Calculated properties

GaN/In0.375Ga0.625N on In0.125Ga0.875N(10−10) by HSE06+SOC (remark: this method failed a lab check: barrier for holes) -> hole barrier from the first layer into the second -0.240 eV
BiGaO$_{3}$/LaGaO$_{3}$ heterostructure grown on LSAT(001) by a dielectric-dependent hybrid+SOC -> hole barrier from the first layer into the second 1.21 eV, calculated first layer's gap 3.34 eV, calculated second layer's gap 5.97 eV
β-(Al$_{x}$In$_{1-x}$)$_{2}$O$_{3}$ (x = 0.75)/β-(Al$_{x}$Ga$_{1-x}$)$_{2}$O$_{3}$ (x = 0.75) heterostructure grown on β-Al$_{0.5}$Ga$_{1.5}$O$_{3}$(−201) by a dielectric-dependent hybrid+SOC (remark: this method failed a lab check: barrier for holes) -> hole barrier from the first layer into the second 0.408 eV
AlAs$_{1-x}$P$_{x}$ (x = 0.9375)/ZnS$_{1-x}$Te$_{x}$ (x = 0.5) heterostructure grown on GaAs$_{0.8125}$P$_{0.1875}$(110) by HSE06+SOC -> hole barrier from the first layer into the second -0.357 eV, calculated first layer's gap 2.06 eV, calculated second layer's gap 2.21 eV
PbZr0.5Ti0.5O3/KTa0.5Sb0.5O3 on YLuO3(001) by a dielectric-dependent hybrid+SOC -> hole barrier from the first layer into the second 1.19 eV, calculated first layer's gap 3.16 eV, calculated second layer's gap 4.40 eV
Zn$_{0.9375}$Cd$_{0.0625}$S$_{0.25}$Se$_{0.75}$/Ge heterostructure grown on Ge(110) by HSE06+SOC -> hole barrier from the first layer into the second -1.63 eV, calculated first layer's gap 2.33 eV, calculated second layer's gap 0.716 eV
CaZr$_{x}$Ge$_{1-x}$O$_{3}$ (x = 0.5)/Ba$_{x}$Sr$_{1-x}$TiO$_{3}$ (x = 0.5) heterostructure grown on CaZr$_{0.5}$Ge$_{0.5}$O$_{3}$(001) by a dielectric-dependent hybrid+SOC -> hole barrier from the first layer into the second -0.895 eV, calculated first layer's gap 6.66 eV, calculated second layer's gap 3.30 eV
β-(Al$_{x}$Ga$_{1-x}$)$_{2}$O$_{3}$ (x = 0.25)/β-Al$_{1.5}$In$_{0.25}$Ga$_{0.25}$O$_{3}$ heterostructure grown on β-AlGaO$_{3}$(−201) by a dielectric-dependent hybrid+SOC (remark: this method failed a lab check: barrier for holes) -> hole barrier from the first layer into the second 0.0908 eV